Simulation summary

- Sr2SeSO6 [Pm], 1 + 1 superlattice: GGA-PBEsol average distance d_avg from S to the 3 nearest atoms 1.544 Å, average distance d_avg from Se to the 3 nearest atoms 1.712 Å